crystal  symmetry  method  average distance d_avg from P to the 3 nearest atoms [Å]  average distance d_avg from As to the 3 nearest atoms [Å]
H16AsP3F4  No. 8  PBE+D3(BJ)  1.422  1.519